Computed values

We ran ωB97M-V/SMD//B3LYP-D4 on the first transition state in the aqueous cleavage of the B-F bond of [B(OH)2F-F]⁻ by acid hydrolysis with H3O⁺ (3 further explicit waters, etchant at 1 mol/L, dissociative path; at this point: B-F breaks and H transfer) and found that its B-F WBO (bond to leaving group) is 0.24, its IAO atomic charge at the B centre is 1.02 e and its net atomic charge of the leaving F from IAO population analysis is -0.58 e.
We ran ωB97M-V/SMD//B3LYP-D4 on the transition state in the aqueous cleavage of the B-F bond of [BF3-F]⁻ by acid hydrolysis with H3O⁺ (3 further explicit waters, etchant at 1 mol/L, direct path with no adduct; at this point: B-O forms, B-F breaks and 2 H transfers) and found that its B-F WBO (bond to leaving group) is 0.14, its IAO atomic charge at the B centre is 1.16 e, its net atomic charge of the leaving F from IAO population analysis is -0.54 e and its Wiberg bond index (WBI) for the incipient B–O bond is 0.10.
When aqueous [BF3-F]⁻ (prior to attack on the bond marked by the dash) is calculated with ωB97M-V/SMD//B3LYP-D4, the B-F WBO (bond to leaving group) is 0.71, the IAO atomic charge at the B centre is 1.15 e, the net atomic charge of the leaving F from IAO population analysis is -0.54 e, the orbital energy of the HOMO is -12.629 eV and the E(LUMO) (may correspond to a diffuse state) is 0.812 eV.